## ZnTe, zinc-site rhenium (Re_{Zn})
G0W0 from r2SCAN + r2SCAN+rVV10 relaxation energies results
remark: spin-orbit coupling matters here, and is left out; less sure for a partly filled d or f shell; a charge may not be stable; not converged with the cell's size; not checked against measurements
ε(2+/1+) − E_v: 0.28 eV

## amorphous SiO₂ with 4.1 OH/nm², reaction O-H* + MoO2Cl2 → O-MoO2Cl* + HCl at a full inhibitor layer of butyl(dimethylamino)dimethylsilane (bound by SiMe2(nBu)(NMe2) + H* → SiC6H15* + C2H7N; 2.1 per nm²), 1.45 nm² supercell, gas pressure 10 Pa
transition-state theory on rev-vdW-DF2//r2SCAN+rVV10 results
remark: not checked against measurements; one patch of a glass that a learned potential made; the slab has a lower form; with estimated vibrations
log10 of net reaction events per site per second at 250 °C, disregarding competing reactions: -5.5
log10 of net reaction events per site per second at 400 °C, disregarding competing reactions: -4.3
log10 of net reaction events per site per second at 550 °C, disregarding competing reactions: -3.5

## clean Mo(110), reaction Ru(tmm)(CO)3 → Ru(tmm)(CO)2* + CO* (Ru(tmm)(CO)3 = tricarbonyl(trimethylenemethane)ruthenium) at a full inhibitor layer of (dimethylamino)trimethylsilane (bound by SiMe3(NMe2) → SiC5H14N* + ½ H2; 2.0 per nm²), less one molecule per cell,, 1.54 nm² supercell, gas pressure 10 Pa
transition-state theory on r2SCAN+rVV10 results
remark: not checked against measurements; from a constrained structure, not a true saddle; with estimated vibrations
Arrhenius activation energy for reaction from the adsorbed state (250 °C): 0.60 eV
log10(ν / s⁻¹) of the reaction out of the adsorbed state at 250 °C: 13.1
log10 of the forward rate constant from the adsorbed state (s⁻¹) at 250 °C: 7.3
common logarithm of the rate coefficient for the reverse process (per second) at 250 °C: 12.3
log10(forward TOF / s⁻¹) at 250 °C, without the back reaction: 4.2

## H interstitial in 3:2:1 (In:Ga:Zn) amorphous In-Ga-Zn oxide, averaged across sites
HSE06 + transition-state theory with r2SCAN prefactors results
remark: a learned potential made the glass; not checked against measurements
common logarithm of the proton jump frequency in s⁻¹ from one O to another over the lowest barrier, charge state +1, at 100 °C: 5.2
common logarithm of the proton jump frequency in s⁻¹ from one O to another over the lowest barrier, charge state +1, at 250 °C: 7.3
common logarithm of the proton jump frequency in s⁻¹ from one O to another over the lowest barrier, charge state +1, at 400 °C: 8.5

## amorphous InGaZnO₄ (a-InGaZnO₄), In atom (bonded to 4 O and 1 H; to 5 O without the defect; 2.26 Å from the defect) at an O vacancy holding one H (charge -1; as H on metal; the missing O was bonded to 2 In, 1 Ga and 1 Zn; nearest metals Zn at 1.6 Å, Ga at 2.2 Å, In at 2.4 Å, Ga at 3.1 Å and In at 3.3 Å)
r2SCAN meta-GGA results
remark: such values missed their lab check, which had only other elements; a learned potential made the glass; metals trap two of the electrons, and in HSE06 such forms are almost never as stable as charge +1
C_Q (e²qQ/h) of ¹¹⁵In: 206 MHz
EFG tensor asymmetry: 0.89

## hydroxylated monoclinic ZrO2(-111), with 4.5 bridging OH per nm², reaction O-H* + HfI4 → O-HfI3* + HI, 1.33 nm² cell
optB88-vdW//r2SCAN+rVV10 results
remark: not checked against measurements; other bonds change too
energy of the adsorbed products relative to the separated reactants: -2.05 eV
ΔE_r for non-interacting reactants going to non-interacting products: -1.45 eV
desorption energy E_des of the gas-phase product: 0.59 eV

## layered hexagonal (held flat) Al0.75Sc0.25N with Ga on 8.33% of the cation sites, clamped to the wurtzite phase's (0001) plane at +1% biaxial strain, one quasi-random Al32Sc12Ga4N48 cell
r2SCAN+rVV10 results
remark: not checked against measurements
energy difference from the wurtzite film, E − E_film(wurtzite): 240.8 meV per formula unit

## gaseous Al(hfac), name: (hexafluoroacetylacetonato)aluminium
ωB97X-D3(BJ) results
Al Hirshfeld charge: 0.19 e
Hirshfeld charge on the hexafluoroacetylacetonato ligand: -0.19 e

## loss of one I atom from adsorbed AlBrI₃ to the surface, forming AlBrI₂* and I*, on Al-terminated Al₃Ti(110)
harmonic transition-state theory on r2SCAN+rVV10//rev-vdW-DF2 results
remark: the same calculation in rev-vdW-DF2 missed its lab check on barriers
log10 k_f(200 °C) in s⁻¹: 4.0
log10 k_f(300 °C) in s⁻¹: 5.5
log10 k_f(400 °C) in s⁻¹: 6.6
log10 of the reverse rate coefficient in s⁻¹ per surface site at 300 °C, for unit coverages of the reacting species: -3.9

## gas-phase reaction Sb(tBu)3 → Sb(tBu)2 + tBu
ωB97M(2)//PBE0-D3(BJ) results
DH_298 (bond dissociation enthalpy): 206.7 kJ mol⁻¹

## InAl7N8 (Cm), Si on Al's site, an ordered alloy, on the 4b site with 4 N neighbours at a mean 1.89 Å
r2SCAN meta-GGA results
Bader charge of the Si atom in charge state +1: 3.15 e

## gaseous AsO2, name: arsenic dioxide
r2SCAN-D4//ωB97X-D3(BJ) results
remark: not checked against measurements
ionisation energy (vertical): 11.34 eV
first adiabatic ionization energy: 10.86 eV
vertical electron affinity EA_v: 3.03 eV
adiabatic electron affinity (EA_a): 3.28 eV
anion vertical detachment energy: 3.38 eV